Simulation summary

With DFT (r2SCAN), we obtain for Mg6NbO8 (Cmmm) a bulk modulus of 147 GPa.
With r²SCAN+D4, we obtain for Cd2TeI2 (R-3m) a bulk modulus of 22 GPa.
Calculations on I7Nb3Te (P63mc) with r²SCAN+D4 yield a bulk modulus of 25 GPa.
With r²SCAN+U, we obtain for F6Li3U (Cmcm) a bulk modulus of 83 GPa.
With r²SCAN+rVV10, we obtain for In4N3O (I-42m) a bulk modulus of 130 GPa.
Calculations on HMo4N2 (P-3m1) with DFT (r2SCAN) yield a bulk modulus of 323 GPa.
With DFT (r2SCAN), we obtain for CsI2K (P4/mmm) a bulk modulus of 11 GPa.
Calculations on Bi2O12PbSi3Th (P213) with DFT (r2SCAN) yield a bulk modulus of 63 GPa.